First-principles data

orthorhombic Sr2PtAu (Amm2, orthorhombic)
functional: r2SCAN meta-GGA
modulus of rigidity: 23.8 GPa
modulus of elasticity: 61.8 GPa
Poisson's coefficient ν: 0.30
mass density: 8.47 g/cm3
bulk modulus −V(∂P/∂V): 50.1 GPa
universal anisotropy: 0.29

CoFe(PO4)2 (P21/m)
functional: r²SCAN+U
modulus of rigidity: 54.6 GPa
modulus of elasticity: 126 GPa
Poisson's coefficient ν: 0.16
mass density: 3.72 g/cm3
bulk modulus −V(∂P/∂V): 60.0 GPa
universal anisotropy: 0.29

tetragonal La2Pd2Ag (P4/mbm, tetragonal)
functional: r2SCAN meta-GGA
modulus of rigidity: 20.7 GPa
modulus of elasticity: 56.7 GPa
Poisson's coefficient ν: 0.37
mass density: 8.21 g/cm3
bulk modulus −V(∂P/∂V): 72.4 GPa
universal anisotropy: 0.44

tetragonal YTiIr2Al (I-4m2, tetragonal)
functional: r2SCAN meta-GGA
modulus of rigidity: 26.9 GPa
modulus of elasticity: 76.4 GPa
Poisson's coefficient ν: 0.42
mass density: 9.89 g/cm3
bulk modulus −V(∂P/∂V): 152 GPa
universal anisotropy: 1.1